N2H4 on the 2×1 reconstructed Si(100) surface terminated by one F per dimer atom, coverage 0.85 × 10¹⁴ cm⁻², molecular state
functional: r²SCAN+rVV10
remark: not checked against measurements
E_ad (negative values indicate attraction to the surface): -0.82 eV

Si(OH)(OtBu)3 adsorbed on hydroxylated α-Al2O3(0001), with 15.3 bridging OH per nm², coverage 0.73 × 10¹⁴ cm⁻², molecular state
functional: rev-vdW-DF2//r²SCAN+rVV10
remark: not checked against measurements
E_ad (negative values indicate attraction to the surface): -1.40 eV

EtOH adsorbed on amorphous SiO2 with 2.1 OSiMe3 and 2.1 OH per nm², coverage 0.69 × 10¹⁴ cm⁻², molecular state
functional: ωB97M-V//r²SCAN+rVV10
remark: not checked against measurements; distant slab atoms move, so it may depend on the cell's size; one small patch, and a learned potential made the glass; the surface is metastable, as it has a lower form
E_ad (negative values indicate attraction to the surface): -0.83 eV